Calculated properties

Compound & Symmetry & Case & Functional & Remark & Result \\
\hline
ZnInGaO$_4$ (IGZO) & #160 & arsenic substituting for indium (As$_{In}$) & r²SCAN & this charge state isn't settled & minimum As–O interatomic distance in charge state +2 1.89 Å; off-center displacement of As (charge state +2) 0.00 Å; minimum As–O interatomic distance in charge state 0 2.12 Å; off-center displacement of As (charge state 0) 0.02 Å \\
Mo (molybdenum) & #229 & - & r²SCAN & not checked against measurements & bulk Sharvin conductance per unit area in the [1-21] direction at 300 K 1.19 ×10¹⁵ S/m² \\
gas-phase dissociation InH3(PMe3) → InH2(PMe3) + H & - & - & CCSD(T)//ωB97X-D3(BJ) & not checked against measurements & bond cleavage energy at 0 K 3.12 eV \\
intermediate species in the vapor-phase ligand exchange of NbF$_5$ with AlI$_3$ producing NbF$_4$I and AlFI$_2$ & - & S = 0, new bonds formed and old bonds not yet broken & ωB97X-D3(BJ) & - & S − S(separated reactants) at 298 K and 1 bar -167.0 J/(mol K); sum of Hirshfeld charges on the atoms of the first reactant 0.00 e \\
COH* dissociation to CO* + H* at the (110) surface of tungsten & - & - & rev-vdW-DF2 & - & transition-state O–H bond length for the bond being broken 1.26 Å; absolute value of the transition-state imaginary frequency, frozen slab 1489 cm^-1; Q$_{ads}$^TS (Bader, net) -1.03 e; ZPE difference between transition state and initial state -0.18 eV \\
dissociative ionization of gaseous TiClBr$_2$ into TiClBr + Br⁺ + 2 e⁻ by electron impact & - & - & PBE0-D3(BJ)//ωB97X-D3(BJ) & not checked against measurements & 0 K thermochemical limit for the reaction 15.54 eV \\
Cu$_2$O(100) with 5.6×10¹⁴ cm⁻² bridging OH (copper native oxide model) & - & reaction Ru(EtCp)2 → C14H17Ru* + H* (by C-H scission, and then H2O leaves to the gas; Ru(EtCp)2 = bis(ethylcyclopentadienyl)ruthenium) at a full inhibitor layer of (dimethylamino)trimethylsilane (bound by SiMe3(NMe2) + H* → SiC3H9* + C2H7N; 2.8 per nm²), 1.43 nm² supercell, gas pressure 10 Pa & transition-state theory on optB88-vdW//r2SCAN+rVV10 & not checked against measurements; a higher saddle may lie on the way; a surface atom is drawn up, over an unknown barrier; an unconfirmed saddle; with estimated vibrations & Arrhenius activation energy referenced to the adsorbed state at 250 °C 2.93 eV; log10 of the rate constant from the adsorbed state in s⁻¹ at 250 °C -14.2; log k$_b$ (base 10, backward reaction, s⁻¹) at 250 °C 8.8; log10 of the reaction probability at 250 °C -28.8 \\
short-circuited Pt(001)/PbTiO$_3$(001)/Pt(001) capacitor with a tetragonal P4mm film & - & 17 cation planes thick, ending in TiO2, fcc Pt strained to fit the film, abrupt single-domain model, with Zr in place of all the outermost cations at its top interface, polarized away from the top interface & PBEsol with a finer k-mesh on r2SCAN+rVV10 geometries & the same calculation in HSE06 missed its lab check & electron barrier height for polarization directed away from the interface 0.40 eV; n-type SBH (polarization into the interface) 0.35 eV; Φ$_p$ (P pointing away from the interface) 1.30 eV; Φ$_p$ (P pointing toward the interface) 1.35 eV \\
a 4-atom Ag cluster on Si(111), with one H on each top Si atom & - & lowest form found, unreacted with the surface & rev-vdW-DF2 & the same calculation in r2SCAN+rVV10 missed its lab check; rests on an intact structure that is metastable against reacting with the surface & cluster binding energy per atom vs. separated adatoms on the surface (positive = bound) 0.96 eV; adatom detachment energy (one atom, final state an isolated adatom) 1.48 eV; formation energy per atom with respect to bulk metal 1.34 eV; cohesive energy per atom of the adsorbed cluster, including its bonding to the surface, vs. free atoms (positive = bound) 1.43 eV; E$_{frag}$ (2 + 2 atoms, fragments adsorbed) 0.97 eV \\
anatase titanium(IV) oxide & - & vanadium substituting for titanium, Δμ$_i$ = 0 for all elements, relative to the elemental phases & r2SCAN with HSE06 band edges & not checked against measurements & formation energy with the Fermi level at midgap 1.71 eV; preferred defect charge q with the electron chemical potential at mid-gap 1 e \\
wurtzite Al$_{0.75}$Sc$_{0.25}$N alloyed with Zn and Si at 8.33% and 8.33% of the cation sites, respectively & - & fully relaxed, single Al$_{28}$Sc$_{12}$Si$_4$Zn$_4$N$_{48}$ SQS & GGA-PBEsol & the same calculation in r2SCAN+rVV10 missed its lab check & ion-clamped dielectric constant perpendicular to c 5.40; ε$_∞$,∥ 5.69 \\
freestanding (010)-oriented HfO$_2$ thin film 6 cation layers thick, cut from the ferroelectric orthorhombic Pca2_1 phase & - & polar axis along c, 1 O replaced by NH on each surface per 26 Å² cell & r2SCAN+rVV10 & not checked against measurements & ratio of mid-film to bulk polar displacement along the bulk polar direction 90 %; in-plane polar displacement of cations relative to anions at the film centre (magnitude) 0.266 Å; absolute out-of-plane polar displacement of the cations with respect to the anions at mid-film 0.000 Å \\